Compound  Symmetry  Functional  Im ε_inter at ħω = 0.5 eV  Im ε_inter at ħω = 0.75 eV  Im ε_inter at ħω = 1 eV  Im ε_inter at ħω = 1.25 eV  Im ε_inter at ħω = 1.5 eV  Im ε_inter at ħω = 2 eV
Y5Ir4Zn  P4/mmm, #123  r2SCAN  90  59  60  36  21  9.6
TaPd8Al2  C2/m, #12  r2SCAN  88  47  34  27  25  25
ZrMn3B2  P6/mmm, #191  r2SCAN  51  45  30  20  21  20
uranium beryllide  Fm-3c, #226  r2SCAN  131  59  24  21  15  17